Simulation summary

AlN (P6<sub>3</sub>mc), cleavage fracture on a (10-10) plane decorated with Si_Al substitutional defects, wurtzite structure, 1.62 Si per nm² or 1 per 4 primitive cells of the plane, neutral cell, cut between atomic planes 1.79 Å apart, with Al and N outermost on both sides; PBEsol on rescaled r2SCAN geometries (remark: not checked against measurements); change in the rigid work of separation per Si atom (from the pure crystal's) -2.18 eV; peak traction (in rigid separation, estimated at r2SCAN's peak opening) 39.5 GPa; relative change in the peak traction (from the pure crystal's, estimated at r2SCAN's peak opening) -6.2 %